Simulation summary

Task: estimate the r2SCAN meta-GGA result for Hf₃Sc₅ [Pmm2].
Answer: elastic modulus c11 143 GPa, elastic modulus c12 39.9 GPa, elastic modulus c13 45.9 GPa, elastic modulus c22 134 GPa, elastic modulus c23 39.6 GPa and elastic modulus c33 130 GPa

Q: What does r2SCAN meta-GGA give for Rh₂ScP₂ [I4/mmm]?
A: The L* (CIELAB colour) is 77, the CIELAB a* is -1, the CIELAB b* is 5 and the chroma C* is 5.